1. ordered Hf0.25Zr0.75O2 (space group I-42m, No. 121): MACE-MPA-0 (machine-learned potential) ΔE relative to the P-4m2 configuration -0.807 meV atom⁻¹
2. GaAlSb2 (space group F-43m): PW91 (remark: doubtful: it includes the strain energy of another functional's geometry) ΔE relative to the P-4m2 configuration -0.738 meV atom⁻¹
3. AlGaPAs (space group Fmm2, No. 42): DFT (r2SCAN) (remark: doubtful: it includes the strain energy of another functional's geometry) ΔE relative to the P-4m2 configuration 0.334 meV atom⁻¹
4. CuPt-ordered InSb0.5As0.5 (space group R3m, No. 160): DFT (PBE) (remark: doubtful: it includes the strain energy of another functional's geometry) ΔE relative to the P-4m2 configuration 3.058 meV atom⁻¹
5. ordered GaP0.5As0.5 (space group F-43m, No. 216): vdW-DF-cx (remark: doubtful: it includes the strain energy of another functional's geometry) ΔE relative to the P-4m2 configuration 1.784 meV atom⁻¹
6. CuZnO2 (space group F-43m): DFT (r2SCAN) (remark: doubtful: it includes the strain energy of another functional's geometry) ΔE relative to the P-4m2 configuration -1.581 meV atom⁻¹
7. ordered Sn0.25Ge0.75 (space group C2/m, No. 12): DFT-LDA (remark: doubtful: it includes the strain energy of another functional's geometry) ΔE relative to the P-4m2 configuration -7.290 meV atom⁻¹
8. GaBP2 (space group I212121, No. 24): DFT (r2SCAN) (remark: doubtful: it includes the strain energy of another functional's geometry) ΔE relative to the P-4m2 configuration -47.03 meV atom⁻¹